First-principles data

PET-OMat-S (machine-learned potential) predicts that L12-ordered CoPt₃ (under biaxial strain of -3% in the (001) plane) (remark: without LO-TO splitting) has a highest-frequency Γ mode without LO–TO splitting of 209 cm-1. DFT-r2SCAN predicts that CaAuZn₃ (I4mm) has a density of states within about 0.2 eV of the Fermi energy of 0.440 states/eV per atom, a Drude plasma energy ħω_p averaged over directions of 6.609 eV, an unscreened plasma energy in the basal plane of 6.960 eV, an ω_p ∥ c of 5.846 eV, a ρ_0λ averaged over transport directions of 10.04 10⁻¹⁶ Ω m² and a basal-plane ρλ of 8.801 10⁻¹⁶ Ω m². DFT-r2SCAN predicts that LaNi2Al3 (P6/mmm) has a density of states within about 0.2 eV of the Fermi energy of 0.636 states/eV per atom. DFT (LDA) predicts that TaPd (P4/nmm) (under biaxial strain of -3% in the (001) plane) has a computed band-gap energy of 0.00 eV. DFT-HSE06 predicts that ZnMoO4 (I41/a) (at 8 GPa) has a lowest q = 0 optical phonon frequency ν_opt (minus sign if imaginary) of -31.66 cm-1. DFT-HSE06 gives CuZn2Ga (P63/mmc) a ΔH_f of -0.03 eV atom⁻¹. PET-OMat-S (machine-learned potential) predicts that SrScPt₂Ga₄ (Amm2) has a lowest q = 0 optical phonon frequency ν_opt (minus sign if imaginary) of 51.70 cm-1. DFT-PBEsol gives ordered Ga₀.₈Al₀.₂As (I4̄m2) a harmonic average of the effective mass of holes over crystal directions of 0.103 m0, a G_VRH of 42.41 GPa, a VRH-averaged elastic modulus E of 105.8 GPa, a ν_VRH of 0.247 and an empirical Vickers hardness estimate of 6.404 GPa. DFT-PBEsol predicts that La₆AsP₃Se₂ (C2) (under biaxial strain of +1.6% in the (100) plane) has a lowest q = 0 optical phonon frequency ν_opt (minus sign if imaginary) of 88.97 cm-1. DFT-HSE06 predicts that CuZn₂GaS₄ (I4̄) has a computed band-gap energy of 2.46 eV. DFT-PBEsol predicts that BaAg₂TiF₈ (P2/m) (pressure: 8 GPa) has a computed band-gap energy of 1.54 eV. DFT-r2SCAN gives Na₅LiO₆ (Cm) a mean atomic volume of 12.5 Å³/atom. optPBE-vdW gives ZnIn₂Cl₄ (C2/m) (remark: without LO-TO splitting) a highest-frequency Γ mode without LO–TO splitting of 251 cm-1. DFT-r2SCAN predicts that cubic CaZrF₆ (Fm3̄m) has a static relative permittivity of 5.4. rMGGAC predicts that GeSi₅ (Imm2) (+3% [001] uniaxial strain) has a computed smallest direct gap of 1.711 eV. DFT-PBEsol predicts that Cs₂ZnSiTe₄ (I4̄2m) has a mean atomic volume of 35.2 Å³/atom. SG4 gives CaMnRhP₂ (I4̄m2) a density of states within about 0.4 eV of the Fermi energy of 0.525 states/eV per atom. MACE-MPA-0 (machine-learned potential) gives NbAu₃ (P4/nmm) (at the lattice parameters of VAu₃) (remark: doubtful: it relaxed to a cell whose proportions differ from the given one's by over 8%; without LO-TO splitting) a highest-frequency Γ mode without LO–TO splitting of 189 cm-1. PBEsol+DMFT gives TiRh3 (Pm-3m) a largest screened d-shell local moment in the paramagnetic phase of 0.072 μB, a max. instantaneous d moment of 1.555 μB and a quasiparticle mass renormalisation of 1.145. DFT-HSE06 gives Fe₃GaSi₂ (P6/mmm) a magnetic moment per atom of 0.00 Bohr magnetons per atom. HSE06+D3(BJ) gives TiV₂S₃Se₃ (P3m1) a computed band-gap energy of 0.00 eV. DFT-PBEsol predicts that V₂Pt (Fmmm) has a density of states within about 0.2 eV of the Fermi energy of 1.191 states/eV per atom, a ⟨v_F⟩ of 2.799 10⁵ m/s, a Drude plasma energy ħω_p averaged over directions of 4.955 eV and a ρ_0λ averaged over transport directions of 6.917 10⁻¹⁶ Ω m². DFT-HSE06 gives LaIr₂Ga₂ (I4/mmm) a density of states within about 0.2 eV of the Fermi energy of 0.365 states/eV per atom, a G_VRH of 65.92 GPa, a VRH-averaged elastic modulus E of 168.4 GPa, an elastic stiffness coefficient c11 of 226.7 GPa, an elastic stiffness coefficient c12 of 92.54 GPa and an elastic stiffness coefficient c13 of 79.26 GPa. PET-MAD-S 1.6 (machine-learned potential) predicts that CuAuZnGeS4 (I-4) (remark: without LO-TO splitting) has a highest-frequency Γ mode without LO–TO splitting of 344 cm-1.